Compound & Case & Functional & Remark & Result \\
\hline
non-crystalline In-Zn oxide of metal composition In:Zn = 1:2 & O atom (bonded to 3 In and 1 Zn; 3.52 Å from the defect) at an O vacancy (charge +2; the missing O was bonded to 4 Zn; nearest metals Zn at 2.0 Å, Zn at 2.1 Å, Zn at 2.3 Å, Zn at 2.5 Å and Zn at 3.5 Å) & LAK on r2SCAN geometries & such values missed their lab check; a learned potential made the glass; includes a lasting rearrangement of the glass & quadrupole coupling C_Q of ¹⁷O -2.43 MHz \\
amorphous Ga-Zn oxide (Ga:Zn = 1:1) & O atom (bonded to 2 Ga and 1 Zn; 2.84 Å from the defect) at interstitial H (charge -1; as H on metal; nearest metals Zn at 1.7 Å, Zn at 1.8 Å, Ga at 3.0 Å, Ga at 3.1 Å and Ga at 3.1 Å) & HSE06 on r2SCAN geometries & such values missed their lab check; a learned potential made the glass; usually not the lowest form at this charge & quadrupole coupling C_Q of ¹⁷O -5.37 MHz \\
non-crystalline In-Zn oxide of metal composition In:Zn = 1:1 & O atom (bonded to 1 In and 2 Zn; 3.14 Å from the defect) at an O vacancy with one H 3.6 Å away (charge -1; as H on metal; the missing O was bonded to 1 In and 3 Zn; the metals nearest to the vacant site are In at 2.0 Å, Zn at 2.1 Å, In at 2.4 Å, In at 2.6 Å and Zn at 3.1 Å) & HSE06 on r2SCAN geometries & such values missed their lab check; a learned potential made the glass; it may ionize in a larger cell; metals trap two of the electrons, and in HSE06 such forms are almost never as stable as charge +1 & quadrupole coupling C_Q of ¹⁷O 4.24 MHz \\
a-In–Ga–Zn–O with cation ratio In:Ga:Zn = 2:3:1 & O atom (bonded to 2 In and 1 Ga; 2.57 Å from the defect) at an O vacancy with one H 5.5 Å away (charge +1; as H on metal; the missing O was bonded to 1 In and 2 Ga; the metals nearest to the vacant site are Ga at 1.8 Å, Ga at 2.1 Å, In at 2.3 Å, Ga at 2.8 Å and Ga at 3.3 Å) & LAK on r2SCAN geometries & such values missed their lab check; a learned potential made the glass & quadrupole coupling C_Q of ¹⁷O 3.69 MHz \\
amorphous In-Zn oxide (In:Zn = 2:1) & O atom (bonded to 3 In and 1 Zn; 2.86 Å from the defect) at an O vacancy (charge +2; the missing O was bonded to 2 In and 1 Zn; nearest metals Zn at 1.5 Å, In at 2.1 Å, Zn at 2.7 Å, In at 2.9 Å and Zn at 3.1 Å) & LAK on r2SCAN geometries & such values missed their lab check; a learned potential made the glass & quadrupole coupling C_Q of ¹⁷O 1.53 MHz \\
a-In–Ga–Zn–O with cation ratio In:Ga:Zn = 4:1:1 & O atom (bonded to 3 In; 3.54 Å from the defect) at interstitial H (charge +1; as a hydroxyl; nearest metals In at 2.5 Å, Zn at 2.5 Å, In at 2.6 Å, In at 2.8 Å and In at 3.0 Å) & r2SCAN & such values missed their lab check; a learned potential made the glass & quadrupole coupling C_Q of ¹⁷O 5.60 MHz; field-gradient asymmetry η 0.21 \\
amorphous In-Ga-Zn oxide (In:Ga:Zn = 1:4:1) & O atom (bonded to 3 Ga at 1.84 to 1.89 Å), defect-free, quenched sample 6 & r2SCAN & such values missed their lab check; a learned potential made the glass & quadrupole coupling C_Q of ¹⁷O 5.82 MHz; field-gradient asymmetry η 0.20 \\
non-crystalline In-Ga oxide of metal composition In:Ga = 1:5 & O atom (bonded to 1 In and 2 Ga; 3.82 Å from the defect) at interstitial H (charge +1; as a hydroxyl; nearest metals Ga at 2.3 Å, Ga at 2.5 Å, In at 2.5 Å, Ga at 2.6 Å and Ga at 3.0 Å) & LAK on r2SCAN geometries & such values missed their lab check; a learned potential made the glass & quadrupole coupling C_Q of ¹⁷O 5.06 MHz \\